Calculated properties

Calculations on an O vacancy with Mg in place of Hf beside it near the interface of amorphous HfO2 on amorphous In2O3 (0.6 Å into the amorphous In2O3 from interface 1) with r²SCAN (remark: one site in one model; one charge is only metastable; the glass itself may hold the carrier; a nearby site is lower; a lower state of another sort isn't counted; the same calculation in HSE06 missed its lab check) yield an ε(0/-2) − E_VBM, a-In₂O₃ of 1.93 eV.